Calculated properties

| crystal | symmetry | functional | result |
|---|---|---|---|
| SrLaPd4Si4 | P4/mmm | r²SCAN | number of electrons in occupied 5d states per La atom 2.2; centre of gravity of the occupied La 5d states with respect to the Fermi energy -2.58 eV; number of electrons in occupied 4f states per La atom 0.2; centre of gravity of the occupied La 4f states with respect to the Fermi energy -2.42 eV; number of electrons in occupied 4d states per Pd atom 9.3; centre of gravity of the occupied Pd 4d states with respect to the Fermi energy -3.72 eV |
| MoPd4Pt4 | I4/mmm | r²SCAN | number of electrons in occupied 4d states per Mo atom 4.9; centre of gravity of the occupied Mo 4d states with respect to the Fermi energy -3.64 eV; number of electrons in occupied 4d states per Pd atom 9.2; centre of gravity of the occupied Pd 4d states with respect to the Fermi energy -3.34 eV; number of electrons in occupied 5d states per Pt atom 8.9; centre of gravity of the occupied Pt 5d states with respect to the Fermi energy -3.37 eV |
| cubic Au2Sc6ON | Fm-3m | r²SCAN | number of electrons in occupied 3d states per Sc atom 1.8; centre of gravity of the occupied Sc 3d states with respect to the Fermi energy -1.89 eV; number of electrons in occupied 5d states per Au atom 9.5; centre of gravity of the occupied Au 5d states with respect to the Fermi energy -4.50 eV; number of electrons in occupied 2p states per O atom 5.0; centre of gravity of the occupied O 2p states with respect to the Fermi energy -6.78 eV |
| orthorhombic intermetallic Sc4RhAu3 | Pmmm | r²SCAN | number of electrons in occupied 3d states per Sc atom 1.8; centre of gravity of the occupied Sc 3d states with respect to the Fermi energy -2.53 eV; number of electrons in occupied 4d states per Rh atom 8.5; centre of gravity of the occupied Rh 4d states with respect to the Fermi energy -2.66 eV; number of electrons in occupied 5d states per Au atom 9.6; centre of gravity of the occupied Au 5d states with respect to the Fermi energy -5.32 eV |